Calculated properties

compound & system & method & remark & isotropic component of the aluminum-27 hyperfine interaction [MHz] & ²⁷Al dipolar hyperfine coupling b (A∥ = a_iso + 2b) [MHz] \\
\hline
AlN & hafnium-on-aluminum substitution, charge 0, spin 1/2, about Cs symmetry, nucleus: Al with 4 N at 1.87 to 1.90 Å, 5.27 Å from the atom with the most spin & r2SCAN on HSE06 geometries & the isotropic part lacks core polarization & 19.4 & 1.00 \\